Computed values

1. Fe4NiIr7 (P-3m1): r2SCAN Ni atomic magnetic moment μ(Ni) 0.87 μB
2. CaEuNBr (R3m): r2SCAN Eu atomic magnetic moment μ(Eu) 6.66 μB, N atomic magnetic moment μ(N) -0.11 μB
3. TaFe5 (F-43m): r2SCAN Ta atomic magnetic moment μ(Ta) -0.66 μB
4. ZrTi5 (C2/c): r2SCAN Zr atomic magnetic moment μ(Zr) 0.10 μB
5. CePuBr5 (P2_1/m): r2SCAN+rVV10 Ce atomic magnetic moment μ(Ce) 1.19 μB, Pu atomic magnetic moment μ(Pu) 5.26 μB
6. C12H24B2F8GdNa5O21 (R32): r2SCAN+rVV10 Gd atomic magnetic moment μ(Gd) 6.89 μB
7. LaYNi10 (Pmmm): r2SCAN La atomic magnetic moment μ(La) -0.08 μB, Y atomic magnetic moment μ(Y) -0.07 μB
8. InAlVF6 (P312): r2SCAN+U V atomic magnetic moment μ(V) 2.29 μB
9. CsTl2PuI6 (R3): r2SCAN+U Pu atomic magnetic moment μ(Pu) 4.93 μB
10. RbCeMgCl6 (P-31c): r2SCAN+U Ce atomic magnetic moment μ(Ce) 0.99 μB
11. Ti6Mn5Co (Immm): r2SCAN Co atomic magnetic moment μ(Co) 0.98 μB
12. Rb5Au2I (I4/mcm): r2SCAN I atomic magnetic moment μ(I) 0.03 μB
13. RbKUBr6 (P-31c): r2SCAN+U U atomic magnetic moment μ(U) 1.96 μB
14. Pu(HSO4)2(SO4) (P-1): r2SCAN+U Pu atomic magnetic moment μ(Pu) 3.63 μB
15. Ba10CuZn4W5O30 (C2/m): r2SCAN Cu atomic magnetic moment μ(Cu) 0.70 μB
16. ZrNi15Zn4 (P4/mmm): r2SCAN Zr atomic magnetic moment μ(Zr) -0.06 μB
17. NaCrVF6 (P-31c): r2SCAN+U Cr atomic magnetic moment μ(Cr) 2.44 μB, V atomic magnetic moment μ(V) 2.27 μB
18. Ca3Ta3VN8 (R-3m): r2SCAN V atomic magnetic moment μ(V) 0.98 μB
19. GdTa7O19 (P-6c2): r2SCAN Gd atomic magnetic moment μ(Gd) 6.90 μB
20. CoFeTi4S8 (P-1): r2SCAN Co atomic magnetic moment μ(Co) 1.89 μB, Fe atomic magnetic moment μ(Fe) 3.02 μB
21. Na2CaVCl6 (R3): r2SCAN+U V atomic magnetic moment μ(V) 2.53 μB
22. Li4MnAlO6 (C2): r2SCAN+U Mn atomic magnetic moment μ(Mn) 2.52 μB
23. MnFe2SnN (P4/mmm): r2SCAN Mn atomic magnetic moment μ(Mn) -3.03 μB, Fe atomic magnetic moment μ(Fe) 2.36 μB, N atomic magnetic moment μ(N) 0.06 μB
24. Ac2MnSbS6 (P2_1/c): r2SCAN Mn atomic magnetic moment μ(Mn) 4.03 μB, Sb atomic magnetic moment μ(Sb) -0.05 μB